FeCo4Zn5 [P4/mmm] by DFT (PBEsol) (remark: doubtful: it relaxed to a cell whose proportions differ from the given one's by over 8%) → density of states within about 0.2 eV of the Fermi level 1.386 states/eV per atom, spin polarisation near the Fermi level -76.66 %, largest spin moment on one atom 2.333 μB
Fe2Pd3Ni3 [Pmmm] by HISS → calculated band gap 0.00 eV
Nb2ReS4Se2 [#156] by optB88-vdW → density of states within about 0.2 eV of the Fermi level 0.872 states/eV per atom, largest spin moment on one atom 0.195 μB
RuSn2 [#140], ε_[100] = -2.4%, uniaxial by r2SCAN meta-GGA → density of states within about 0.2 eV of the Fermi level 0.553 states/eV per atom, energy relative to the unstrained cell 6.493 meV/atom, uniaxial stress, positive in tension -4.342 GPa